Cd1 Cl2 I2 Rb2 (#139)
functional: PBE
remark: doubtful: the cell and its end members may not have kept one structure
mixing enthalpy with respect to I4/mmm Rb2CdCl4 and I4/mmm Rb2CdI4: -32.76 meV/atom